First-principles data

ordered NbSe0.25S1.75 [P3m1] was studied in GFN1-xTB (tight binding) (remark: doubtful: it relaxed to a cell whose proportions differ from the given one's by over 8%), where its DOS within ~0.4 eV of EF equals 1.000 states/eV per atom and its enthalpy of mixing ΔH_mix from the P-3m1 end members NbSe2 and NbS2 equals -25.03 meV atom⁻¹.

Ca2Ga4Ge2LaSi2Y [C2/m] was studied in HISS, where its DOS within ~0.4 eV of EF equals 0.287 states/eV per atom and its enthalpy of mixing ΔH_mix from the C2/m end members Ca2LaYGa4Si4 and Ca2LaYGa4Ge4 equals 4.154 meV atom⁻¹.